Calculated properties

## isolated neutral Al–Ti atom pair, lowest-lying state found, measured from the free-atom dissociation limit
scalar-relativistic ωB97M-V results
remark: not checked against measurements
energy relative to the separated atoms at R = 0.15 Å: 10033.8 eV
energy relative to the separated atoms at R = 0.2 Å: 5739.3 eV
energy relative to the separated atoms at R = 0.25 Å: 3618.5 eV
energy relative to the separated atoms at R = 0.3 Å: 2472.8 eV
energy relative to the separated atoms at R = 0.35 Å: 1731.2 eV
energy relative to the separated atoms at R = 0.4 Å: 1211.1 eV

## an isolated pair of neutral Cr and I atoms, lowest electronic state found, spin-unrestricted
scalar-relativistic Hartree-Fock results
remark: unlike r2SCAN's
2M_S at R = 0.35 Å: 3
2M_S at R = 0.8 Å: 3
2M_S at R = 1.1 Å: 5
2M_S at R = 1.2 Å: 5

## gaseous Pt(iPrCp)2
ωB97M-V//PBE0-D3(BJ) results
ground-state multiplicity: 1

## gaseous MnF, name: manganese monofluoride
r2SCAN-D4//ωB97X-D3(BJ) results
remark: not checked against measurements
first vertical ionization energy: 8.28 eV
adiabatic ionization potential: 8.13 eV
electron affinity at the fixed neutral geometry: 0.93 eV
adiabatic electron affinity (AEA): 0.94 eV
anion VDE: 0.99 eV

## diamond cubic Si (Fd-3m), interstitial Mn, charge +1, spin 2, about C3v symmetry, nucleus: Si with 4 Si at 2.34 to 2.41 Å and 1 Mn at 2.47 Å, 2.47 Å from the atom with the most spin, mean of 3 alike
r2SCAN on HSE06 geometries results
site spin magnetisation (Voronoi-cell integration): 0.060 electrons

## MoCl5 on Si-terminated tetragonal MoSi2(112)
RPBE//rev-vdW-DF2 results
remark: the same calculation in rev-vdW-DF2 missed its lab check; some starts fell apart, so it may be short-lived
adsorption energy E_ads (negative = bound): -1.91 eV
formation energy referenced to solid Mo and gas-phase HCl and H2: -2.40 eV

## free-standing (001) slab of polar orthorhombic (Pca21) Hf0.5Zr0.5O2 with 6 cation layers, polar axis c, Hf and Zr in alternate planes, 1×2 cell, with 2 × (OH⁻ added on the positive face and H⁺ added on the negative face), doped with 2 Gd for Hf and 1 O vacancy per 53 Å² cell, dopants in the outermost cation layer at the polarization's negative face
r2SCAN+rVV10 results
remark: not checked against measurements
average effective coordination number of Gd: 5.3
mean Gd bond distance: 2.267 Å
average Bader effective charge of Gd: 2.12 e
closest Gd···Gd contact distance: 3.48 Å
minimum distance between Gd and the oxygen vacancy: 2.24 Å
bond-vector change averaged over bonds far from the dopants: 0.01 Å

## organosilicate glass (SiCOH) with one methyl group to each Si (modelled as Si22C22O33H66), one Xe atom, at one cell's bottleneck, centred 0.87 Å from the nearest atom of the undisturbed glass, closest contact Xe to H 2.90 Å
rev-vdW-DF2 on r2SCAN+rVV10 geometries results
remark: not checked against measurements; the glass is a bond-switching model; a lower path may be missing
activation energy of permeability (peak of the lowest-barrier path across the glass, gas-phase reference): 0.61 eV
diffusion energy barrier ΔE_diff (top of the easiest pathway through the glass, with the lowest-energy site as zero): 0.88 eV

## atomic F adsorbed on hydroxylated α-Al2O3(1-102), with 4.1 terminal OH and 4.1 bridging OH per nm², adsorbate surface density 0.82 × 10¹⁸ m⁻²
r2SCAN+rVV10 results
remark: not checked against measurements; a bond of the surface opens
adsorption energy (negative if bound): -3.34 eV
adsorption energy referenced to half a gas-phase F2 molecule: -2.48 eV

## N on O's site in amorphous In-Zn oxide (In:Zn = 2:1), at an O site originally bonded to In at 2.05 Å, In at 2.10 Å, In at 2.20 Å, In at 2.34 Å
HSE06 (relaxed in HSE06) results
remark: a learned potential made the glass; not checked against measurements, and a related check on crystals missed; the RPA puts such levels lower in energy; one site in one model
trap depth E_c − E_t (+/-): -0.26 eV

## the gas-phase ion-pair formation e⁻ + Hdmap → dmap⁺ (rearranged) + H⁻ + e⁻, parent molecule: 1-dimethylamino-2-propanol, dmap: 1-dimethylamino-2-propoxyl radical
r2SCAN-D4//ωB97X-D3(BJ) results
remark: not checked against measurements
thermochemical threshold at 0 K: 8.51 eV

## reaction 13/6 [Al(N(CH3)2)3]2(g) + TiBr4(g) → Al3Ti(s) + 4/3 AlBr3(g) + 13 CH3NCH2(g) + 13/2 H2(g)
ωB97M-V with measured sublimation enthalpies and rev-vdW-DF2's formation energy of the solid results
remark: this method missed its lab check
heat of reaction at 298 K (ΔH): 20.90 eV